First-principles data

When an antimony atom occupying a silicon lattice site (site 1 of 2) in trigonal Ti<sub>2</sub>SiMoC<sub>4</sub> in P3m1 (1 out of 6) is calculated with LDA, the density of states within about 0.4 eV of the Fermi level is 0.408 states/eV per atom.

When a scandium atom occupying a tantalum lattice site (site 1 of 2) in trigonal Hf<sub>3</sub>Ta<sub>2</sub>NbC<sub>6</sub> in P3m1 (1 out of 6) is calculated with r2SCAN+SOC, the density of states within about 0.4 eV of the Fermi level is 0.240 states/eV per atom.

We ran PBEsol on Zr substituting for Ti in Mg2TiIr5B2 in P4/mbm (1 in 4) (remark: doubtful) and found that its density of states within about 0.4 eV of the Fermi level is 0.234 states/eV per atom.

We ran rSCAN on a fluorine atom occupying a nitrogen lattice site (site 1 of 2) in orthorhombic Ti<sub>4</sub>CN<sub>3</sub> in Cmmm (16.7% F-doped) and found that its density of states within about 0.4 eV of the Fermi level is 0.330 states/eV per atom.

When a neutral Zr vacancy (site 3 of 3) in Zr3Nb3C2N4 in P4mm (48-atom cell) is calculated with r2SCAN, the density of states within about 0.4 eV of the Fermi level is 0.308 states/eV per atom.

We ran HSE06 on a neutral Al-on-Co antisite in TaCoAl2 in P4/mmm (32-atom cell) and found that its density of states within about 0.4 eV of the Fermi level is 0.259 states/eV per atom, its spin polarisation near the Fermi level is -7.25 %, its net spin moment of the cell is 6.963 μB and its largest spin moment on one atom is 1.287 μB.

When rhombohedral Hf<sub>6</sub>Nb<sub>6</sub>Sn<sub>3</sub>Si in R-3 is calculated with BEEF-vdW, the density of states within about 0.4 eV of the Fermi level is 0.978 states/eV per atom.

We ran r2SCAN on a copper atom occupying a nickel lattice site (next to 4 Mn and 8 Ni) in tetragonal Mn<sub>2</sub>Fe<sub>2</sub>Ni<sub>3</sub> in I4mm (16.7% Cu-doped) (remark: doubtful: it relaxed to a cell whose proportions differ from the given one's by over 8%) and found that its density of states within about 0.4 eV of the Fermi level is 0.686 states/eV per atom, its spin polarisation near the Fermi level is -58.86 %, its net spin moment of the cell is 30.21 μB and its largest spin moment on one atom is 3.682 μB.

When a potassium atom occupying a lanthanum lattice site (7-fold site) in rhombohedral La<sub>4</sub>Ni<sub>3</sub>Pb<sub>4</sub> in R3 (1 out of 12) is calculated with r2SCAN, the density of states within about 0.4 eV of the Fermi level is 0.636 states/eV per atom.

When orthorhombic La<sub>3</sub>Zn<sub>2</sub>Ga in Cmmm is calculated with HSE06, the density of states within about 0.4 eV of the Fermi level is 0.775 states/eV per atom.

We ran PBEsol on a neutral ruthenium-on-arsenic antisite defect in ThCr2Si2-type BaRu<sub>2</sub>As<sub>2</sub> (25-site supercell) and found that its density of states within about 0.4 eV of the Fermi level is 0.715 states/eV per atom.

We ran TASK on Pd3Ag2S in P4132 and found that its density of states within about 0.4 eV of the Fermi level is 0.309 states/eV per atom.

When a neutral palladium-site vacancy (next to 10 Pd and 3 Si) in orthorhombic Pd<sub>5</sub>Si in Cmcm (36-site supercell) is calculated with mBEEF, the density of states within about 0.4 eV of the Fermi level is 0.668 states/eV per atom.

We ran PBEsol on a platinum atom occupying a copper lattice site in rhombohedral Sc<sub>4</sub>AgCu<sub>2</sub>Zn in R-3m (1 out of 8) and found that its density of states within about 0.4 eV of the Fermi level is 0.868 states/eV per atom.

We ran HSE12 on orthorhombic Ca<sub>3</sub>Pt<sub>3</sub>Ni<sub>2</sub>PdGe<sub>6</sub> in F222 and found that its density of states within about 0.4 eV of the Fermi level is 0.375 states/eV per atom.

When rhombohedral CoCuAl<sub>3</sub> in R3m is calculated with PBEsol, the density of states within about 0.4 eV of the Fermi level is 0.716 states/eV per atom, the spin polarisation near the Fermi level is -28.81 % and the largest spin moment on one atom is 0.887 μB.

We ran r2SCAN on a neutral platinum-on-silver antisite defect in tetragonal HfPt<sub>6</sub>Ag in P4/mmm (32-site supercell) and found that its density of states within about 0.4 eV of the Fermi level is 0.778 states/eV per atom.

When Au substituting for Pt (site 4 of 4) in VPt9Pd2 in P4/mmm (1 in 36) is calculated with r2SCAN+rVV10, the density of states within about 0.4 eV of the Fermi level is 1.195 states/eV per atom, the spin polarisation near the Fermi level is 15.46 % and the largest spin moment on one atom is 1.479 μB.

We ran HSE06 on a cobalt atom occupying a nickel lattice site in cubic Nb<sub>3</sub>Ni in Pm-3n (1 out of 8) and found that its density of states within about 0.4 eV of the Fermi level is 0.775 states/eV per atom.

We ran optB88-vdW on tetragonal Hf<sub>2</sub>Pt<sub>9</sub>Bi in P4/mmm and found that its density of states within about 0.4 eV of the Fermi level is 0.445 states/eV per atom.

When a neutral iridium-site vacancy (next to 3 Bi and 6 Y) in trigonal YIrBi in P31m (27-site supercell) is calculated with PBEsol, the density of states within about 0.4 eV of the Fermi level is 0.460 states/eV per atom.

We ran optB88-vdW on monoclinic Mg<sub>3</sub>Y<sub>3</sub>LuCo<sub>2</sub> in Pm and found that its density of states within about 0.4 eV of the Fermi level is 0.913 states/eV per atom.

When PbSi3C2Ge2 in Fmm2 is calculated with MS2, the density of states within about 0.4 eV of the Fermi level is 0.266 states/eV per atom.

When Sn substituting for Si (8-fold site) in CaNi4Si6 in I-42m (1 in 18) is calculated with HSE06, the density of states within about 0.4 eV of the Fermi level is 0.259 states/eV per atom.

We ran r2SCAN+rVV10 on tetragonal CoCuSn<sub>4</sub> in P4/mmm and found that its density of states within about 0.4 eV of the Fermi level is 0.410 states/eV per atom.

We ran AM05 on a neutral palladium-site vacancy in rhombohedral CoPdSi<sub>4</sub> in R-3m (24-site supercell) and found that its density of states within about 0.4 eV of the Fermi level is 0.297 states/eV per atom.

We ran r2SCAN+D3(BJ) on an aluminum atom occupying a silicon lattice site (4-fold site) in tetragonal Ba<sub>2</sub>MgAu<sub>4</sub>Si<sub>3</sub> in P-4m2 (1 out of 12) and found that its density of states within about 0.4 eV of the Fermi level is 0.399 states/eV per atom.

We ran r2SCAN on tetragonal MnFeNi<sub>14</sub> in P4/mmm and found that its density of states within about 0.4 eV of the Fermi level is 0.934 states/eV per atom, its spin polarisation near the Fermi level is -68.12 % and its largest spin moment on one atom is 3.533 μB.

When monoclinic Mg<sub>2</sub>Nb<sub>16</sub>C<sub>9</sub> in Cm (dopants on mutually distant sites) is calculated with r2SCAN+rVV10, the density of states within about 0.4 eV of the Fermi level is 0.502 states/eV per atom.

We ran r2SCAN on Ga substituting for Ge in Y5Ge3 in P63/mcm (1 in 12) and found that its density of states within about 0.4 eV of the Fermi level is 0.523 states/eV per atom.

When rhombohedral Au<sub>3</sub>In<sub>3</sub>Sn in R-3 is calculated with HSE06, the density of states within about 0.4 eV of the Fermi level is 0.344 states/eV per atom.

We ran HSE06+D3(BJ) on an antimony atom occupying a selenium lattice site (next to 3 Ta) in trigonal TaMoS<sub>3</sub>Se in P3m1 (1 out of 6) and found that its density of states within about 0.4 eV of the Fermi level is 0.275 states/eV per atom.